Simulation summary

1. VSnSe4 (space group P-3m1), +2% uniaxial strain along [11-20], other dimensions held: PBE+D3(BJ) DOS near E$_{F}$ (about ±0.4 eV) 0.495 states/eV per atom, spin polarisation near the Fermi level 71.52 %, largest local magnetic moment (spin contribution) 1.364 Bohr magnetons, energy relative to the unstrained structure 2.352 meV atom⁻¹, σ (uniaxial, tension positive) 1.726 GPa
2. VAlTe$_{4}$, sheet: GGA-PBEsol DOS near E$_{F}$ (about ±0.4 eV) 0.560 states/eV per atom, largest local magnetic moment (spin contribution) 1.093 Bohr magnetons
3. NbSeTe (space group P3m1), -1.2% biaxial strain in the (0001) plane: DFT-LDA DOS near E$_{F}$ (about ±0.4 eV) 0.763 states/eV per atom
4. Cu$_{3}$Ba$_{2}$O$_{4}$Cl$_{2}$ (space group #139), +2.25% shear strain between [001] and [100]: r²SCAN DOS near E$_{F}$ (about ±0.4 eV) 0.294 states/eV per atom, energy relative to the unstrained structure 0.456 meV atom⁻¹, tangential stress 0.334 GPa